First-principles data

4H-SiC in P63mc, #186, substitutional Pd on the Si site (Pd_Si), polytype 4H, Si h-site, defect charge -1, spin 2S = 3 | r2SCAN + T-matrix (remark: not checked against measurements; the defect's scattering is probably a little low; a charged defect's resonance can depend on the cell's size; leaves out scattering by the defect's spin or reorientation) | lowest resonant phonon-scattering frequency, sharp or broad, from the scattering phase shifts: 4.0 THz
GaInZnO4 in R3m, #160, substitutional P on the O site (P_O), ordered configuration, O site with Ga_3Zn_1 coordination, +1 charge state, with off-site relaxation of P | HSE06 (partly with r2SCAN force constants) + T-matrix (remark: not checked against measurements; the defect's scattering is probably a little low; a charged defect's resonance can depend on the cell's size; the real, disordered material conducts heat much less well) | lowest resonant phonon-scattering frequency, sharp or broad, from the scattering phase shifts: 2.2 THz